DFT results

formula & symmetry & functional & remark & alloy formation enthalpy from the C2/m parent compounds HfSnS$_{2}$Se$_{2}$ and NbSnS$_{2}$Se$_{2}$ [meV per atom] \\
\hline
HfNbSn$_{2}$S$_{4}$Se$_{4}$ & #2 & rev-vdW-DF2 & doubtful: it includes the strain energy of another functional's geometry & -0.040 \\